Simulation summary

We ran PBEsol on AgScTe2 [P-4m2, No. 115] and found that its lowest Γ-point phonon frequency excluding acoustic modes (imaginary reported as negative) is 21.56 cm-1. We ran HSE06 on fluorite-type PtGa2 [Fm-3m] and found that its lowest Γ-point phonon frequency excluding acoustic modes (imaginary reported as negative) is 163.4 cm-1. We ran PET-OMat-S (machine-learned potential) on L21 MnCo2Sn (-3% biaxial strain in the (001) plane) and found that its lowest Γ-point phonon frequency excluding acoustic modes (imaginary reported as negative) is 191.5 cm-1. When Sr2HgP2 [I4/mmm, No. 139] is calculated with PBEsol, the lowest Γ-point phonon frequency excluding acoustic modes (imaginary reported as negative) is 45.12 cm-1.